Computed values

With LC-ωPBE+SOC, we obtain for a neutral vacancy on the Se sublattice (next to 4 Pb and 2 Sn) in PbSnSeTe (space group No. 25) (32-atom simulation cell) a calculated max. energy gap near EF of 2.785 eV and a calculated HOMO-LUMO gap of 2.785 eV. With r2SCAN+D3(BJ)+SOC, we obtain for Cl substituting for Se in TaMo3S7Se (space group P3m1) (1 in 4) a density of electronic states g(E) within roughly 0.4 eV on either side of the Fermi level of 0.288 states/eV per atom.